Relaxed structures from a DFT study of N on Si's site at the Si core of the 30° Shockley partial in SiC (F-43m)

They can include metastable forms and reference structures, such as a clean host or a free molecule. Learned potentials proposed many of the starting structures, and made any amorphous part.

The defect in the perfect supercell (C288NSi287, charge -1), relaxed in r2SCAN:
576
Lattice="16.0065 -15.0911 0 16.0065 15.0911 0 0 0 12.3218" pbc="T T T"
C 16.005 -13.208 0
Si 17.785 -12.575 0
C 12.45 -10.697 0
C 17.789 -10.688 0.001
Si 14.229 -10.066 0
Si 19.57 -10.054 0.001
C 8.894 -8.178 -0.001
C 14.23 -8.177 0.001
C 19.573 -8.169 0.003
Si 10.672 -7.548 0
Si 16.01 -7.547 0.002
Si 21.357 -7.529 0.005
C 10.672 -5.661 0
C 16.009 -5.66 0.003
C 21.344 -5.649 0.019
Si 12.451 -5.031 0.001
Si 17.79 -5.03 0.005
Si 23.126 -5.003 0.045
C 7.114 -3.143 -0.001
C 12.45 -3.145 0.001
C 17.784 -3.144 0.005
C 23.095 -3.126 0.034
C 28.446 -3.147 0
Si 8.892 -2.513 -0.001
Si 14.228 -2.515 0.002
Si 19.564 -2.515 0.009
Si 24.875 -2.53 0.045
C 8.892 -0.626 -0.001
C 14.228 -0.629 0
C 19.562 -0.628 0.006
C 24.89 -0.635 0.018
C 30.228 -0.636 0
Si 5.334 0.004 -0.001
Si 10.671 0.005 -0.001
Si 16.006 0.001 0.001
Si 21.341 -0.001 0.009
Si 26.667 -0.02 0.004
C 5.337 1.891 0
C 21.341 1.886 0.004
C 26.676 1.874 0.002
Si 17.785 2.516 -0.001
Si 23.122 2.509 0.003
Si 28.453 2.504 0
C 7.118 4.412 0
C 23.122 4.398 0
Si 24.9 5.025 0
C 8.892 6.928 0.001
Si 15.116 -12.579 1.54
C 15.119 -10.691 1.541
C 20.455 -10.687 1.542
Si 11.562 -10.066 1.54
Si 16.898 -10.061 1.541
C 11.562 -8.177 1.54
C 16.899 -8.175 1.542
C 22.232 -8.17 1.545
Si 8.005 -7.548 1.539
Si 13.341 -7.548 1.541
Si 18.68 -7.544 1.543
Si 24.009 -7.533 1.546
C 8.005 -5.66 1.539
C 13.341 -5.661 1.541
C 18.673 -5.658 1.549
Si 9.783 -5.031 1.54
Si 15.12 -5.032 1.543
Si 25.751 -5.004 1.549
C 4.445 -3.144 1.537
C 9.782 -3.144 1.54
C 15.117 -3.145 1.542
Si 6.223 -2.514 1.539
Si 11.56 -2.514 1.54
Si 16.896 -2.516 1.545
Si 27.555 -2.519 1.545
C 0.885 -0.631 1.538
C 6.224 -0.627 1.539
C 11.56 -0.627 1.539
C 16.895 -0.629 1.542
C 27.563 -0.632 1.545
Si 2.664 -0.001 1.539
Si 8.003 0.005 1.539
Si 13.339 0.003 1.538
Si 18.674 0 1.546
Si 29.34 -0.006 1.54
C 2.667 1.886 1.54
C 8.003 1.891 1.538
C 13.338 1.889 1.534
C 18.674 1.886 1.541
C 24.008 1.887 1.547
C 29.345 1.883 1.541
Si 4.446 2.518 1.54
Si 9.782 2.525 1.536
Si 15.117 2.518 1.535
Si 20.453 2.515 1.543
Si 25.788 2.508 1.542
C 9.78 4.411 1.534
C 15.117 4.403 1.53
C 20.454 4.401 1.539
C 25.79 4.397 1.541
Si 6.228 5.037 1.541
Si 16.894 5.032 1.533
Si 22.233 5.028 1.54
Si 11.551 5.06 1.515
C 16.895 6.917 1.529
C 22.233 6.915 1.538
C 11.537 6.964 1.496
Si 18.672 7.545 1.533
Si 13.322 7.558 1.512
C 13.287 9.438 1.496
C 18.672 9.431 1.532
Si 15.087 10.06 1.514
Si 20.45 10.06 1.536
C 15.108 11.945 1.533
Si 16.888 12.572 1.535
C 23.989 -5.652 1.576
Si 20.451 -5.026 1.556
C 20.443 -3.14 1.556
C 25.774 -3.127 1.576
Si 22.218 -2.506 1.564
C 22.224 -0.622 1.556
Si 24.005 -0.001 1.555
C 16.006 -13.206 3.08
Si 17.785 -12.576 3.081
C 12.451 -10.692 3.081
C 17.786 -10.69 3.081
Si 14.23 -10.063 3.081
Si 19.566 -10.059 3.082
C 8.894 -8.177 3.08
C 14.23 -8.176 3.082
C 19.564 -8.173 3.085
Si 10.673 -7.548 3.081
Si 16.01 -7.546 3.083
Si 21.344 -7.542 3.087
C 10.673 -5.66 3.081
C 16.007 -5.66 3.085
C 21.334 -5.656 3.097
Si 7.114 -5.031 3.078
Si 12.452 -5.031 3.082
Si 17.786 -5.03 3.089
Si 23.112 -5.027 3.106
C 7.114 -3.144 3.079
C 12.45 -3.145 3.081
C 17.782 -3.144 3.089
C 23.112 -3.138 3.101
C 28.452 -3.144 3.079
Si 3.553 -2.516 3.077
Si 8.892 -2.513 3.08
Si 14.229 -2.515 3.082
Si 19.56 -2.514 3.094
Si 24.893 -2.508 3.106
C 3.555 -0.629 3.079
C 8.892 -0.627 3.079
C 14.228 -0.63 3.079
C 19.561 -0.627 3.089
C 24.893 -0.623 3.096
C 30.232 -0.631 3.08
Si 5.334 0.001 3.079
Si 10.671 0.004 3.079
Si 16.007 0 3.081
Si 21.34 0.003 3.093
Si 26.675 -0.004 3.087
C 5.335 1.888 3.08
C 10.67 1.89 3.076
C 16.007 1.886 3.076
C 21.341 1.889 3.087
C 26.677 1.884 3.084
Si 7.114 2.52 3.08
Si 12.447 2.526 3.069
Si 17.785 2.516 3.08
Si 23.121 2.514 3.087
Si 28.456 2.511 3.082
C 7.115 4.405 3.08
C 12.444 4.415 3.058
C 17.786 4.401 3.074
C 23.122 4.401 3.083
Si 8.894 5.038 3.078
Si 14.224 5.038 3.065
Si 19.564 5.03 3.078
Si 24.901 5.027 3.081
C 8.891 6.921 3.079
C 14.221 6.922 3.055
C 19.565 6.916 3.074
Si 15.999 7.547 3.064
Si 21.342 7.544 3.078
Si 10.666 7.561 3.062
C 10.659 9.441 3.064
C 15.992 9.432 3.057
C 21.343 9.431 3.076
Si 12.434 10.06 3.061
Si 17.775 10.059 3.068
C 17.781 11.946 3.075
Si 14.222 12.571 3.077
Si 16.003 15.088 3.079
Si 15.117 -12.578 4.621
C 15.119 -10.691 4.622
C 20.454 -10.688 4.622
Si 11.562 -10.064 4.622
Si 16.898 -10.061 4.622
C 11.562 -8.176 4.622
C 16.898 -8.175 4.624
C 22.233 -8.172 4.625
Si 8.004 -7.548 4.62
Si 13.342 -7.547 4.623
Si 18.678 -7.545 4.626
C 8.004 -5.661 4.62
C 13.341 -5.66 4.623
C 18.674 -5.659 4.631
C 24.007 -5.656 4.632
Si 9.782 -5.031 4.621
Si 15.121 -5.031 4.626
Si 20.454 -5.029 4.638
Si 25.79 -5.032 4.614
C 4.445 -3.144 4.617
C 9.781 -3.144 4.62
C 15.117 -3.144 4.624
C 20.45 -3.142 4.634
C 25.785 -3.143 4.632
Si 6.223 -2.514 4.619
Si 11.56 -2.514 4.621
Si 16.896 -2.515 4.628
Si 22.23 -2.515 4.64
Si 27.564 -2.522 4.625
C 0.888 -0.63 4.619
C 6.224 -0.628 4.62
C 11.559 -0.628 4.619
C 16.895 -0.629 4.624
C 22.229 -0.627 4.634
C 27.566 -0.632 4.624
Si 2.666 0 4.62
Si 8.002 0.003 4.62
Si 13.338 0.002 4.617
Si 18.674 0.001 4.628
Si 24.009 -0.002 4.637
Si 29.343 -0.005 4.622
C 2.668 1.887 4.621
C 8.003 1.888 4.62
C 13.338 1.887 4.61
C 18.674 1.887 4.623
C 24.01 1.886 4.629
C 29.346 1.884 4.622
Si 4.447 2.517 4.621
Si 9.782 2.52 4.618
Si 15.116 2.518 4.614
Si 20.453 2.515 4.626
Si 25.789 2.511 4.625
C 9.782 4.403 4.615
C 15.117 4.402 4.606
C 20.453 4.402 4.621
C 25.79 4.399 4.622
Si 6.228 5.035 4.622
Si 11.562 5.036 4.607
Si 16.894 5.032 4.612
Si 22.232 5.027 4.623
C 11.561 6.916 4.595
C 16.895 6.917 4.606
C 22.233 6.915 4.62
Si 13.337 7.547 4.601
Si 18.672 7.546 4.612
Si 8.008 7.551 4.625
C 13.339 9.431 4.595
C 18.674 9.432 4.608
Si 15.113 10.058 4.606
Si 20.451 10.06 4.614
C 15.116 11.945 4.615
Si 16.892 12.573 4.617
C 12.454 4.39 6.141
Si 14.227 5.031 6.147
C 14.234 6.913 6.138
Si 10.683 7.549 6.148
Si 16.006 7.546 6.146
C 10.674 9.43 6.118
C 16.019 9.431 6.14
Si 12.451 10.048 6.147
Si 17.787 10.06 6.149
C 16.007 -13.206 6.161
Si 17.785 -12.576 6.161
C 12.451 -10.693 6.162
C 17.787 -10.689 6.162
Si 14.23 -10.063 6.162
Si 19.567 -10.058 6.163
C 8.894 -8.178 6.161
C 14.231 -8.176 6.163
C 19.568 -8.173 6.165
Si 10.672 -7.549 6.162
Si 16.012 -7.546 6.165
Si 21.35 -7.542 6.169
C 10.672 -5.661 6.161
C 16.012 -5.659 6.168
C 21.349 -5.657 6.175
Si 7.113 -5.031 6.159
Si 12.451 -5.031 6.163
Si 17.795 -5.03 6.173
Si 23.135 -5.032 6.182
C 7.113 -3.144 6.16
C 12.449 -3.144 6.162
C 17.786 -3.144 6.17
C 23.121 -3.144 6.176
C 28.456 -3.15 6.158
Si 3.555 -2.515 6.158
Si 8.891 -2.514 6.16
Si 14.227 -2.514 6.163
Si 19.566 -2.516 6.174
Si 24.905 -2.529 6.181
C 3.556 -0.628 6.16
C 8.891 -0.628 6.16
C 14.226 -0.628 6.16
C 19.563 -0.629 6.17
C 24.9 -0.637 6.174
C 30.234 -0.632 6.16
Si 5.334 0.002 6.16
Si 10.67 0.002 6.16
Si 16.005 0.002 6.162
Si 21.344 -0.002 6.173
Si 26.678 -0.01 6.168
C 5.336 1.888 6.161
C 10.671 1.886 6.157
C 16.005 1.888 6.157
C 21.342 1.885 6.168
C 26.678 1.881 6.164
Si 7.115 2.52 6.161
Si 12.451 2.514 6.151
Si 17.783 2.517 6.16
Si 23.124 2.506 6.172
Si 28.456 2.509 6.163
C 7.116 4.404 6.161
C 17.784 4.403 6.155
C 23.122 4.396 6.166
Si 8.898 5.037 6.159
Si 19.562 5.031 6.159
Si 24.901 5.025 6.164
C 8.898 6.919 6.159
C 19.563 6.918 6.155
Si 21.341 7.545 6.158
C 21.341 9.432 6.157
C 17.786 11.947 6.156
Si 14.224 12.569 6.159
Si 16.004 15.088 6.16
Si 15.116 -12.58 7.702
C 15.12 -10.691 7.702
C 20.457 -10.686 7.702
Si 11.561 -10.067 7.703
Si 16.9 -10.06 7.703
C 11.562 -8.178 7.702
C 16.903 -8.173 7.705
C 22.241 -8.169 7.705
Si 8.003 -7.548 7.701
Si 13.341 -7.548 7.703
Si 18.686 -7.543 7.708
C 8.003 -5.661 7.7
C 13.341 -5.661 7.703
C 18.693 -5.657 7.716
C 24.031 -5.656 7.708
Si 25.839 -5.066 7.719
Si 9.781 -5.031 7.701
Si 15.12 -5.031 7.706
Si 20.484 -5.029 7.725
C 25.792 -3.165 7.708
C 4.446 -3.143 7.699
C 9.781 -3.144 7.701
C 15.117 -3.144 7.704
C 20.458 -3.143 7.715
Si 6.223 -2.514 7.7
Si 11.56 -2.514 7.702
Si 16.896 -2.515 7.707
Si 22.239 -2.521 7.716
Si 27.564 -2.535 7.707
C 0.888 -0.629 7.7
C 6.224 -0.627 7.701
C 11.559 -0.629 7.7
C 16.894 -0.628 7.704
C 22.232 -0.634 7.714
C 27.566 -0.64 7.704
Si 2.665 0.001 7.701
Si 8.002 0.004 7.701
Si 13.338 0.002 7.7
Si 18.674 0 7.707
Si 24.018 -0.03 7.724
Si 29.341 -0.01 7.702
C 2.669 1.888 7.701
C 8.003 1.889 7.701
C 13.338 1.886 7.696
C 18.673 1.887 7.702
C 24.014 1.867 7.715
C 29.345 1.881 7.702
Si 4.448 2.519 7.702
Si 9.783 2.521 7.698
Si 15.115 2.518 7.697
Si 20.452 2.515 7.705
Si 25.79 2.502 7.707
C 9.785 4.401 7.696
C 15.116 4.402 7.692
C 20.452 4.401 7.7
C 25.79 4.393 7.704
Si 6.232 5.039 7.703
Si 11.568 5.027 7.681
Si 16.893 5.033 7.694
Si 22.231 5.027 7.703
C 11.576 6.885 7.667
C 16.895 6.918 7.691
C 22.231 6.915 7.7
Si 13.337 7.547 7.678
Si 18.671 7.547 7.695
Si 8.021 7.556 7.707
C 13.375 9.428 7.667
C 18.675 9.433 7.694
Si 15.123 10.055 7.68
Si 20.451 10.061 7.698
C 15.12 11.944 7.695
Si 16.892 12.574 7.697
C 10.754 9.374 9.102
C 16.006 -13.208 9.242
Si 17.786 -12.575 9.242
C 12.45 -10.698 9.243
C 17.791 -10.687 9.243
Si 14.229 -10.066 9.243
Si 19.573 -10.053 9.243
C 8.893 -8.178 9.241
C 14.231 -8.178 9.243
C 19.58 -8.167 9.247
Si 10.672 -7.549 9.242
Si 16.011 -7.547 9.244
C 10.672 -5.661 9.242
C 16.011 -5.66 9.245
Si 7.113 -5.031 9.24
Si 12.45 -5.031 9.243
Si 17.794 -5.03 9.249
C 28.454 -3.166 9.236
C 7.114 -3.144 9.241
C 12.449 -3.145 9.242
C 17.786 -3.143 9.247
Si 3.554 -2.514 9.239
Si 8.892 -2.514 9.241
Si 14.228 -2.514 9.243
C 3.557 -0.627 9.241
C 8.892 -0.627 9.241
C 14.227 -0.628 9.242
C 19.563 -0.629 9.248
C 30.229 -0.639 9.241
Si 5.335 0.004 9.241
Si 10.671 0.004 9.241
Si 16.006 0.002 9.243
Si 26.674 -0.031 9.25
C 5.338 1.891 9.242
C 10.671 1.888 9.239
C 16.005 1.887 9.239
C 21.341 1.885 9.245
C 26.676 1.867 9.246
Si 7.117 2.526 9.242
Si 12.449 2.52 9.236
Si 17.783 2.517 9.241
Si 23.122 2.506 9.248
Si 28.452 2.501 9.243
C 7.121 4.412 9.242
C 12.45 4.4 9.231
C 17.784 4.402 9.236
C 23.121 4.396 9.243
Si 8.903 5.049 9.237
Si 14.225 5.036 9.231
Si 19.562 5.031 9.239
Si 24.9 5.024 9.243
C 8.912 6.926 9.236
C 14.227 6.918 9.227
C 19.563 6.917 9.237
Si 16.001 7.548 9.23
Si 21.341 7.545 9.239
Si 10.693 7.594 9.201
C 16.008 9.432 9.23
C 21.342 9.432 9.239
Si 12.412 10.024 9.201
Si 17.781 10.06 9.235
C 17.784 11.947 9.238
Si 14.215 12.56 9.236
Si 16 15.086 9.241
Si 21.369 -7.532 9.25
C 21.397 -5.651 9.277
Si 23.211 -5.017 9.275
C 23.122 -3.145 9.258
Si 24.917 -2.605 9.274
Si 19.566 -2.516 9.251
C 24.91 -0.684 9.276
Si 21.343 -0.003 9.25
Si 15.111 -12.587 10.782
C 15.117 -10.697 10.782
C 20.468 -10.672 10.783
Si 11.561 -10.068 10.782
Si 16.898 -10.063 10.783
C 11.562 -8.179 10.782
C 16.901 -8.175 10.784
C 22.273 -8.125 10.788
Si 8.004 -7.548 10.781
Si 13.341 -7.549 10.783
Si 18.684 -7.543 10.785
C 8.004 -5.66 10.78
C 13.34 -5.661 10.783
C 18.684 -5.657 10.787
Si 9.782 -5.031 10.781
Si 15.12 -5.031 10.784
Si 20.47 -5.027 10.797
C 4.445 -3.143 10.78
C 9.781 -3.144 10.781
C 15.117 -3.144 10.784
C 20.452 -3.142 10.792
Si 27.532 -2.607 10.779
Si 6.223 -2.514 10.78
Si 11.56 -2.514 10.782
Si 16.896 -2.515 10.786
Si 22.232 -2.516 10.8
C 27.535 -0.686 10.787
C 0.888 -0.629 10.78
C 6.224 -0.627 10.781
C 11.56 -0.628 10.781
C 16.895 -0.629 10.784
C 22.229 -0.63 10.791
Si 2.666 0.002 10.78
Si 8.003 0.005 10.781
Si 13.338 0.003 10.781
Si 18.674 0 10.786
Si 24.012 -0.019 10.796
Si 29.325 -0.033 10.782
C 2.672 1.892 10.782
C 8.004 1.891 10.781
C 13.338 1.888 10.778
C 18.674 1.887 10.782
C 24.01 1.875 10.786
C 29.335 1.865 10.783
Si 4.453 2.527 10.781
Si 9.783 2.524 10.778
Si 15.116 2.519 10.778
Si 20.453 2.514 10.784
Si 25.788 2.503 10.784
C 9.783 4.408 10.777
C 15.117 4.403 10.773
C 20.453 4.401 10.78
C 25.789 4.394 10.782
Si 11.559 5.048 10.767
Si 16.893 5.032 10.776
Si 22.232 5.027 10.781
Si 6.248 5.061 10.782
C 11.556 6.925 10.757
C 16.895 6.917 10.773
C 22.232 6.915 10.78
Si 18.671 7.546 10.776
Si 8.078 7.609 10.78
Si 13.327 7.554 10.762
C 13.33 9.434 10.756
C 18.673 9.432 10.777
Si 15.1 10.057 10.766
Si 20.45 10.06 10.779
C 15.113 11.944 10.777
Si 16.889 12.573 10.777
C 24.16 -5.541 10.886
C 25.727 -3.325 10.886
N 25.458 -4.797 11.345
C 10.505 9.55 12.235
Si 7.114 -5.031 12.32
Si 3.553 -2.515 12.319
C 3.556 -0.627 12.321
C 10.671 1.89 12.319
C 16.006 1.887 12.319
Si 7.116 2.525 12.32
Si 12.448 2.525 12.316
C 12.447 4.41 12.309
C 17.785 4.401 12.317
Si 8.896 5.045 12.315
Si 14.225 5.037 12.311
Si 19.563 5.03 12.319
C 14.224 6.92 12.305
C 19.564 6.916 12.317
Si 15.999 7.547 12.31
Si 21.342 7.544 12.319
Si 10.637 7.608 12.251
C 15.998 9.432 12.308
C 21.342 9.431 12.319
Si 12.379 10.072 12.251
Si 17.776 10.059 12.315
C 17.782 11.947 12.318
Si 14.216 12.567 12.314
Si 16 15.086 12.32
